Computed values

PBE+D3 predicts that a sheet of BiSbI6 in R3 (3 layers) has an electron affinity of 3.94 eV.

rev-vdW-DF2 predicts that a Li-for-Zn substitution (Li_{Zn}) in kesterite Cu2ZnGeTe4 (1/5 substitution) (remark: doubtful) has a substitution energy of -0.50 eV.